DFT results

We ran HSE06 on r²SCAN geometries on an O atom (bonded to 2 In and 1 Ga; 3.39 Å from the defect) at interstitial H (charge -1; as H on metal; nearest metals Zn at 1.7 Å, Ga at 1.8 Å, Ga at 3.0 Å, Zn at 3.3 Å and Ga at 3.3 Å) in amorphous InGaZnO4 (cooled at 3 K/ps) (remark: such values missed their lab check; a learned potential made the glass; usually not the lowest form at this charge; includes a lasting rearrangement of the glass) and found that its quadrupole coupling C_Q of ¹⁷O is 3.95 MHz.